In2O3 in non-crystalline form, reaction In-O + H2 → In-H + H-O of one molecule with one In-O bond, at one 2.11 Å bond picked as typical, with the attacked In bonded to 5 O, and the leaving O to 4 In at angles of 99°, 117° and 126° to the bond, with the molecule beside it, before it reacts / r²SCAN+rVV10 (remark: a learned potential made the glass; other bonds change too) / net Bader charge of the indium atom under attack 1.90 e / net Bader charge on the departing O -1.27 e / Bader effective charge of the attacking H atom from the molecule 0.08 e / Bader effective charge of the H atom that undergoes transfer -0.09 e
InGaZnO4 in non-crystalline form, reaction In-O + NH3 → In-NH2 + H-O of one molecule with one In-O bond, at one 2.19 Å bond picked as typical, with the attacked In bonded to 6 O, and the leaving O to 4 In at angles of 108°, 112° and 139° to the bond, at the transition state / r²SCAN+rVV10 (remark: a learned potential made the glass; the attacked bond doesn't fully break) / net Bader charge of the indium atom under attack 1.96 e / net Bader charge on the departing O -1.30 e / net atomic charge of the molecule's N from Bader analysis -1.40 e / Bader effective charge of the H atom that undergoes transfer 0.57 e